- MnAl₂Te₄ (I4̄2m), (101) surface: r²SCAN+rVV10 surface formation energy 0.53 J/m2
- GaIr2O6 (P321): PBEsol+DMFT at 600 K, paramagnetic effective mass enhancement from dynamical mean-field theory 1.46, Sommerfeld coefficient γ per formula unit from DMFT 30.9 mJ/(mol K²), largest instantaneous local magnetic moment along one axis from DMFT 1.48 μB, largest long-lived local moment of the paramagnet along a single axis from dynamical mean-field theory 0.50 μB, band gap of the paramagnetic state from DMFT 0.0 eV